Simulation summary

* Pd6MgIn intermetallic in No. 65: DFT-PBEsol cell volume per atom 15 A^3/atom
* barium tungsten iron phosphide BaWFeP2 in No. 119: PET-OMat-S (machine-learned potential) cell volume per atom 20 A^3/atom
* gadolinium indium sulfide GdInS2 in No. 166: PET-OMat-S (machine-learned potential) cell volume per atom 27 A^3/atom
* Ba4SrAu5 in P4/mmm: DFT-r2SCAN cell volume per atom 31 A^3/atom